[r²SCAN+rVV10] La6Ge2PS3 (space group C2/m, #12): interband ε2 (0.5 eV) = 3.0, interband ε2 (0.75 eV) = 5.8, interband ε2 (1 eV) = 9.6, interband ε2 (1.25 eV) = 10, interband ε2 (1.5 eV) = 9.5, interband ε2 (2 eV) = 6.3
[r2SCAN] Ca2PdCu3P4 (space group P-4m2, #115): interband ε2 (3 eV) = 10, interband ε2 (5 eV) = 7.1
[r2SCAN] NiPd4 (space group I4/mmm, #139): interband ε2 (3 eV) = 9.4, interband ε2 (5 eV) = 5.1
[r2SCAN] CaPt2Ga5 (space group Immm, #71): interband ε2 (3 eV) = 13, interband ε2 (5 eV) = 7.0
[r2SCAN] CuAu2 (space group I4/mmm, #139): interband ε2 (3 eV) = 7.6, interband ε2 (5 eV) = 4.9
[r2SCAN] ScMo2Al (space group F-43m, #216): interband ε2 (0.5 eV) = 68, interband ε2 (0.75 eV) = 76, interband ε2 (1 eV) = 73, interband ε2 (1.25 eV) = 51, interband ε2 (1.5 eV) = 31, interband ε2 (2 eV) = 20
[r2SCAN] Pd3In2 (space group P63/mmc): interband ε2 (0.5 eV) = 119, interband ε2 (0.75 eV) = 53, interband ε2 (1 eV) = 38, interband ε2 (1.25 eV) = 41, interband ε2 (1.5 eV) = 34, interband ε2 (2 eV) = 19
[r2SCAN] CaYZnGa (space group F-43m): interband ε2 (3 eV) = 13, interband ε2 (5 eV) = 5.3
[r2SCAN] VMnGa (space group P6_3/mmc, #194): interband ε2 (0.5 eV) = 23, interband ε2 (0.75 eV) = 15, interband ε2 (1 eV) = 17, interband ε2 (1.25 eV) = 22, interband ε2 (1.5 eV) = 21, interband ε2 (2 eV) = 22
[r²SCAN+rVV10] La2PtTe (space group R-3m, #166): interband ε2 (3 eV) = 9.1, interband ε2 (5 eV) = 6.9
[r2SCAN] NdAl2Ge2 (space group P-3m1, #164): interband ε2 (3 eV) = 18, interband ε2 (5 eV) = 14
[r2SCAN] TiTa4Mo (space group C2/m): interband ε2 (0.5 eV) = 83, interband ε2 (0.75 eV) = 41, interband ε2 (1 eV) = 29, interband ε2 (1.25 eV) = 25, interband ε2 (1.5 eV) = 19, interband ε2 (2 eV) = 14